Computed values

monoclinic ZrO2 (#14), Ba incorporated on the Zr sublattice, charge -1, spin 1/2, about C1 symmetry, nucleus: Zr with 7 O at 2.02 to 2.35 Å, 2.14 Å from the atom with the most spin / PBEsol on HSE06 geometries (remark: this charge is never the stable one; the isotropic part lacks core polarization) / ⁹¹Zr dipolar hyperfine term T (A∥ = a_iso + 2T) -2.31 MHz